{"formula": "Sc2V2O7", "sg": "C2/m", "case": "(010) surface, 4.4 Å film", "xc": "r2SCAN", "VBM depth below vacuum [eV]": 2.9}
{"formula": "Rb2NiS2", "case": "(010) film, about 11 Å thick (on the ordered crystal's own axes), with O for the outermost S", "xc": "r2SCAN", "VBM depth below vacuum [eV]": 2.4}
{"formula": "RhBiBr6", "case": "neutral vacant bismuth site (Va_{Bi}) in a sheet, 32-atom supercell", "xc": "HSE06", "VBM depth below vacuum [eV]": 7.2}
{"formula": "BeGeAs2", "sg": "I-42d", "case": "(110) surface, 15.3 Å film", "xc": "HSE06", "VBM depth below vacuum [eV]": 5.4}